Computed values

According to N12, Sc(Zr) in ordered BaZr0.5Ti0.5O3 in Fm-3m (1 out of 4) (remark: doubtful: it includes the strain energy of another functional's geometry) has an energy of substitution of 2.3 eV.